First-principles data

Task: estimate the r²SCAN result for neutral antisite tantalum on the aluminum sublattice (TaAl) (next to 6 Al and 6 Ta) in trigonal ZrTa3Al2C2 (zirconium tantalum aluminum carbide) (space group No. 156) (32-atom supercell) (remark: doubtful: the average over energy may be far from the value at the Fermi level itself, and can even change the other way).
Answer: average DOS within approximately ±0.4 eV of the Fermi level 0.331 states/eV per atom

Q: What does HSE06 give for zinc-blende InBi?
A: The theoretical energy band gap is 0.0 eV.